Re-substituted β-Ga₂O₃ (C2/m, Re on Ga sites, Re/(Re+Ga) = 4.17 at.%, 1.6×10²¹ cm⁻³), ordered neutral dopants, site CN = 6 (O neighbors), undoped-host lattice (r2SCAN), site sym. m, w/o SOC by HSE06 on r²SCAN geometries (remark: not checked against measurements) → projection of the CBM state onto Re 7.1 %, CBM exchange splitting ΔEex (minority − majority) 0.048 eV